We ran rev-vdW-DF2 on CH₃CHOH on Mo(110) precovered with 1.7 ethylbenzene molecules per nm² (1.75 nm² cell, PhEt: ethylbenzene) (remark: the search may have missed a lower arrangement of the layer) and found that its shortest C–Mo bond length between adsorbate and surface is 2.29 angstrom, its shortest H–Mo bond length between adsorbate and surface is 2.02 angstrom, its shortest O–Mo bond length between adsorbate and surface is 2.25 angstrom, its length of the longest C-H bond within the adsorbed species is 1.16 angstrom, its internal C-C bond length of the adsorbate is 1.52 angstrom and its r(C–O) within the adsorbate is 1.52 angstrom.